A Se_{Cl} center in Hg3As2Cl2 (No. 2) (1 in every 10 substituted) was studied in SevenNet-l3i5+D3(BJ) (machine-learned potential), where its substitution energy equals 1.03 eV.

An Al_{Cd} center (site 3 of 3) in Cd3HgZn4S8 (No. 6) (1 in every 6 substituted) was studied in PET-MAD-S 1.6 (machine-learned potential), where its substitution energy equals -1.08 eV.

N substituting for O in Hf2Zr2C3O (R-3m) (1 in 4) was studied in BEEF-vdW (remark: doubtful: it includes the strain energy of another functional's geometry), where its substitution energy equals 1.66 eV.

Within PET-MAD-S 1.6 (machine-learned potential), Y substituting for Ti in delta′-Ti2N (I41/amd) (1 in 20) is found to have a substitution energy of 1.72 eV.

W substituting for Cu in Cu3AsS4 (P-43m) (1 in 12) was studied in r²SCAN+SOC (remark: doubtful: it includes the strain energy of another functional's geometry), where its substitution energy equals 0.29 eV.

A Si_{Sb} center in Ag3SbTe4 (No. 31) (1 in every 4 substituted) was studied in DFT-HSE06 (remark: doubtful: it includes the strain energy of another functional's geometry), where its substitution energy equals -0.13 eV.

Within DFT-PBEsol, an As_{Al} center in aluminum diboride (No. 191) (1 in every 18 substituted) (remark: doubtful) is found to have a substitution energy of 3.04 eV.

Within DFT-PBEsol, In substituting for Sb in Hf6IrSb2 (P31m) (1 in 6) is found to have a substitution energy of 1.31 eV.

A Br_{Te} center in Cu2HgSiSe2Te2 (No. 5) (1 in every 8 substituted) was studied in DFT-r2SCAN (remark: doubtful), where its substitution energy equals 0.22 eV.

An In_{Sc} center in YScPd (No. 157) (1 in every 9 substituted) was studied in r²SCAN+SOC (remark: doubtful: it includes the strain energy of another functional's geometry), where its substitution energy equals -0.95 eV.

Within DFT-r2SCAN, a Na_{Rb} center in rubidium triiodide (No. 62) (1 in every 8 substituted) is found to have a substitution energy of 0.96 eV.

A Ge_{Sb} center in Zr5RuSb3 (No. 193) (1 in every 12 substituted) was studied in rev-vdW-DF2 (remark: doubtful: it includes the strain energy of another functional's geometry), where its substitution energy equals -0.27 eV.

Within DFT-PBEsol, a Ga_{Mg} center (site 2 of 2) in magnesium orthovanadate (No. 64) (1 in every 6 substituted) is found to have a substitution energy of 3.21 eV.

Ni substituting for Al in zinc-blende AlAs (F-43m) (1 in 16) was studied in DFT-HSE06 (remark: doubtful: it includes the strain energy of another functional's geometry), where its substitution energy equals 2.17 eV.

Within DFT-PBEsol, an Ir_{Ru} center in Ca2La2Ru (No. 10) (1 in every 6 substituted) is found to have a substitution energy of -0.87 eV.

Within DFT-PBEsol, a H_{O} center in Ca3SiO (No. 74) (1 in every 6 substituted) is found to have a substitution energy of 6.03 eV.

An Y_{Sc} center in ScBiO4 (No. 65) (1 in every 4 substituted) was studied in DFT-PBEsol, where its substitution energy equals 0.04 eV.

Within optB88-vdW, In substituting for Pd in CaPdAl6 (P4/mmm) (1 in 4) (remark: doubtful: it includes the strain energy of another functional's geometry) is found to have a substitution energy of 2.96 eV.

Au substituting for Ni in Mg2Sc3Ni3 (P63/mcm) (1 in 12) was studied in DFT-HSE06, where its substitution energy equals -0.80 eV.

Within rVV10, a Mo_{Zr} center in zirconium triselenide (No. 11) (1 in every 12 substituted) is found to have a substitution energy of 3.35 eV.

A Ca_{Mg} center in Sr3Mg2Cu2As4 (No. 164) (1 in every 8 substituted) was studied in vdW-DF3-opt2 (remark: doubtful: it includes the strain energy of another functional's geometry), where its substitution energy equals -0.12 eV.

Within DFT-r2SCAN, a Bi_{Sn} center in SnGe5Se5Te (No. 156) (1 in every 4 substituted) (remark: doubtful) is found to have a substitution energy of 0.88 eV.

Within DFT (LDA), an As_{Ge} center (9-fold site) in NiCo2Ge2 (No. 51) (1 in every 12 substituted) (remark: doubtful: it includes the strain energy of another functional's geometry) is found to have a substitution energy of 0.17 eV.

Within r²SCAN+D3(BJ)+SOC, a Cu_{Cd} center in CdZn3S3Se (No. 28) (1 in every 4 substituted) (remark: doubtful: it includes the strain energy of another functional's geometry) is found to have a substitution energy of 1.51 eV.